According to vdW-DF3-opt1, Ca₃Cu₆As₃Sb₂P (space group P31m) has a density of states within about 0.4 eV of the Fermi level of 0.576 states/eV per atom.
According to DFT (r2SCAN), Fe substituting for Pt (next to 12 Pt) in CrPt7 (space group Fm-3m) (14.3% Fe) has a density of states within about 0.4 eV of the Fermi level of 0.887 states/eV per atom, a spin polarisation near the Fermi level of 16.60 %, a net spin moment of the cell of 8.216 μB and a largest spin moment on one atom of 3.605 μB.
According to DFT (PBEsol), a N atom occupying an O lattice site (N_O) (next to 2 Ir and 1 Ru) in RuIrO₄ (space group Cmmm) (1 in 16) has a density of states within about 0.4 eV of the Fermi level of 0.489 states/eV per atom.
According to DFT (PBEsol), a neutral F vacancy in LaRhPF (space group P4/nmm) (32-atom cell) has a density of states within about 0.4 eV of the Fermi level of 0.504 states/eV per atom.
At the optPBE-vdW level, Zr₃Zn₂O (space group P4₁32) shows a density of states within about 0.4 eV of the Fermi level of 0.768 states/eV per atom.
According to optB86b-vdW, As substituting for Si in FeAl3Si2 (space group Pbcn) (1 in 8) has a density of states within about 0.4 eV of the Fermi level of 0.242 states/eV per atom.
According to DFT (r2SCAN), a Pd atom occupying an Ir lattice site (Pd_Ir) (next to 12 Ir) in RuIr₃ (space group P-6m2) (1 in 27) has a density of states within about 0.4 eV of the Fermi level of 1.004 states/eV per atom.
According to optPBE-vdW, a neutral Au vacancy (site 6 of 7) in Pt2Au13 (space group P-1) (30-atom cell) has a density of states within about 0.4 eV of the Fermi level of 0.332 states/eV per atom.